First-principles data

We ran r2SCAN+rVV10 on zinc blende Al0.83Sc0.17N with Y on 4.17% of the cation sites (stress-free, one quasi-random Al38Sc8Y2N48 cell) and found that its effective CN of Al is 4.0, its average bond length lav of Al is 1.907 angstrom, its effective CN of Sc is 4.0, its average bond length lav of Sc is 2.065 angstrom, its effective CN of Y is 4.0 and its average bond length lav of Y is 2.185 angstrom.
We ran LAK on r2SCAN geometries on an In atom (with a share of the trapped electrons; neighbours O at 2.12, 2.18, 2.20 and 2.33 Å; nearest metal In at 2.98 Å; 1.92 Å from the defect) at an O vacancy (charge 0; the missing O was bonded to 4 In; nearest metals In at 1.7 Å, In at 1.9 Å, In at 2.4 Å, In at 2.7 Å and In at 3.6 Å) in amorphous In-Ga-Zn oxide (In:Ga:Zn = 2:1:1) (remark: such values missed their lab check, which had only other elements; a learned potential made the glass; the sign means little, as η is near 1) and found that its ¹¹⁵In quadrupole coupling C_Q (eQV_zz/h) is 124 MHz and its quadrupole asymmetry parameter η is 0.90.